First-principles data

In<sub>3</sub>Ir<sub>2</sub>Mg<sub>3</sub>Rh (10-10) surface [P-62m, #189], 13.2 Å thick layer; HISS (remark: doubtful: it includes the strain energy of another functional's geometry); surface energy: 1.43 J/m2
AgAu<sub>3</sub>Zn<sub>4</sub> (11-20) surface [R-3m, #166], 4.4 Å thick layer; WC (remark: doubtful: it includes the strain energy of another functional's geometry); surface energy: 1.27 J/m2
LaAuSi [P-6m2], (11-20) surface, 6.5 Å film; PET-OMat-S (machine-learned potential); surface energy: 1.13 J/m2
AsHf<sub>2</sub>NiP (10-10) surface [P6<sub>3</sub>/mmc, #194], 6.5 Å thick layer; HISS (remark: doubtful: it includes the strain energy of another functional's geometry); surface energy: 2.09 J/m2